DFT results

compound; space group; case; method; remark; result; measured
Sr2MgAs2; #72; temperature: 300; DFT-HSE06; -; lattice thermal conductivity along the c axis at 300 K (BTE, HSE06) 2.79 W m⁻¹ K⁻¹; -
Ga3AlO6; P-1; -; DFT-HSE06; -; mean atomic volume 10.2 Å³/atom; -
MnAl3; I4/mmm; -; r2SCAN+rVV10; -; ΔHf -0.22 eV per atom; MnAl3 (phase not stated): formation enthalpy = -15.3 kcal/mol (298 K)
Li2Ni3F8; #12; -; DFT-r2SCAN; without scattering by spins; "a-axis lattice thermal conductivity at 300 K (r2SCAN, phonon BTE) 4.96 W m⁻¹ K⁻¹; BTE-calculated b-direction phonon thermal conductivity κph at 300 K in r2SCAN 11.89 W m⁻¹ K⁻¹; κL along c at 300 K (r2SCAN-BTE) 12.59 W m⁻¹ K⁻¹; direction-averaged phonon thermal conductivity of the isotopically pure crystal at 300 K from the Boltzmann transport equation with r2SCAN 9.51 W m⁻¹ K⁻¹; r2SCAN Boltzmann-transport lattice thermal conductivity κl along the best-conducting direction at 300 K 12.59 W m⁻¹ K⁻¹"; -
RbNa2NbO4; #11; -; DFT-HSE06; -; calculated band gap Eg 5.34 eV; -
Bi2AlSe4Br; #12; -; r2SCAN+rVV10; -; mean atomic volume 26.1 Å³/atom; -
Mg2SnSiP4; I-4; -; r2SCAN+rVV10; -; "largest longitudinal-mode acousto-optic figure of merit 10.00 10⁻¹⁵ s³/kg; max. Brillouin FOM (n⁷p²/ρv) 15.8 10⁻⁹ m² s/kg; pressure dependence of the mean index of refraction d⟨n⟩/dP -4.87 10⁻³ per GPa; largest stress-optical coefficient 29.72 per TPa"; -
ordered FeAs0.5P0.5; #26; -; DFT-r2SCAN; -; calculated band gap Eg 0.00 eV; -
X2-Y2SiO5; #15; -; a photodiode's simulation (drift-diffusion, with HSE06's gap and AMSET on r2SCAN's bands); for evenly absorbed light, since the calculation absorbs none; "photodiode cut-off frequency 1.08 GHz; photocurrent density at saturation 506.3 A/cm²"; -
chalcopyrite AgGaSe2; #122; -; r2SCAN's bands fitted to HSE06's (with spin-orbit coupling); -; Eg used (HSE06+SOC) 1.35 eV; -
ordered Ga0.5Al0.5Sb; #122; -; HSEsol; -; calculated band gap Eg 1.41 eV; -
CaSn2O3; #62; -; DFT-r2SCAN; -; magnetic moment per atom 0.00 Bohr magnetons per atom; -
27R-SiC; #160; -; DFT-r2SCAN; -; ΔHf -0.30 eV per atom; SiC (phase not stated): formation enthalpy = -66.2 kJ/mol (298 K)
B3 BeTe; -; -; HSEsol; -; calculated band gap Eg 2.53 eV; band gap = 2.8 eV (indirect)
chalcopyrite MgSnP2; -; -; DFT-HSE06; -; "HSE06 lattice thermal conductivity in the a direction at 300 K from the phonon BTE 19.20 W m⁻¹ K⁻¹; bb component of the lattice thermal conductivity tensor at 300 K (BTE with HSE06 force constants) 19.20 W m⁻¹ K⁻¹; lattice thermal conductivity along the c axis at 300 K (BTE, HSE06) 22.45 W m⁻¹ K⁻¹; phonon MFP at 50% of cumulative κL at 300 K from the HSE06 Boltzmann transport equation 263.4 nm; average isotopically pure lattice thermal conductivity at 300 K (BTE, HSE06) 21.51 W m⁻¹ K⁻¹; relative weight of the four-phonon channel in the scattering of phonons that carry heat, from HSE06-based Boltzmann transport at 300 K 7.3 %"; -
(310) Mn3Si surface; #223; -; DFT-r2SCAN; -; work function 4.05 eV; -
o-Zr3N4; -; temperature: 300, mass of: Zr, mass: 149.4; Boltzmann equation in r2SCAN, with Zr's mass set to 149.4; -; "relative coherence contribution to the lattice thermal conductivity at 300 K (BTE, r2SCAN, one element's mass changed) 10.67 %; 4-phonon to total scattering rate ratio τ_4ph⁻¹/τ_tot⁻¹ for heat-carrying modes with one element's mass rescaled (phonon BTE, r2SCAN, 300 K) 7.8 %; phonon mean free path at 50% cumulative lattice thermal conductivity at 300 K (BTE, r2SCAN, one element's mass changed) 11.8 nm; BTE-calculated LTC along the a axis at 300 K using r2SCAN with one element assigned a different mass 2.86 W m⁻¹ K⁻¹; b-axis lattice thermal conductivity at 300 K (BTE, r2SCAN) with the atomic mass of one element changed 7.86 W m⁻¹ K⁻¹; c-axis lattice thermal conductivity at 300 K from the Boltzmann transport equation in r2SCAN with the atomic mass of one element altered 3.91 W m⁻¹ K⁻¹"; -
Sr3Ni4Cu2P6; Immm; -; DFT-r2SCAN; -; magnetic moment per atom 0.00 Bohr magnetons per atom; -
TiVN; P31m; spin-orbit: if heavy; linear response in r2SCAN; -; electron-phonon coupling parameter λel-ph 0.37; -
ordered In0.125Al0.875N; #8; -; G0W0 with spin-orbit coupling; -; calculated band gap Eg 5.16 eV; -
Zr4BN2; #12; -; DFT-r2SCAN; -; "logarithmic moment ω_log of the Eliashberg spectral function at the r2SCAN level 30.6 meV; clean-limit London penetration depth 72 nm; ξ_clean (r²SCAN) 508 nm; r2SCAN superconducting gap anisotropy on the Fermi surface 74 %; r2SCAN product λ⟨ω²⟩ of EPC constant and mean square phonon frequency 698 meV²"; -
MgGeTeO6; #102; temperature: 300; DFT-HSE06; -; "largest eigenvalue of the κl tensor at 300 K (HSE06 + BTE) 26.32 W m⁻¹ K⁻¹; average isotopically pure lattice thermal conductivity at 300 K (BTE, HSE06) 24.09 W m⁻¹ K⁻¹; relative weight of the four-phonon channel in the scattering of phonons that carry heat, from HSE06-based Boltzmann transport at 300 K 2.3 %; phonon MFP at 50% of cumulative κL at 300 K from the HSE06 Boltzmann transport equation 86.7 nm; HSE06 lattice thermal conductivity in the a direction at 300 K from the phonon BTE 21.82 W m⁻¹ K⁻¹; bb component of the lattice thermal conductivity tensor at 300 K (BTE with HSE06 force constants) 21.82 W m⁻¹ K⁻¹"; -
Nb2Se; #12; -; r2SCAN+rVV10; -; "G-modulus 62 GPa; E 162 GPa"; -
MgGe2Sb2; #63; -; r2SCAN, intrinsic part, bands filled at 300 K; -; σSH (r2SCAN) 80 ħ/e S/cm; -